Computed values

Formula  Space group  System  Theory  Work function [eV]
Rh3BSb  P6_3/mmc  (10-11) surface  r2SCAN  4.55
Nb3Ni3Ga2  Cmcm  (131) surface, no spin  r2SCAN  4.42
RuBe3  I4/mmm  (001) surface  r2SCAN  3.96
CaAg2Ga  Pnma  (100) surface  r2SCAN  2.79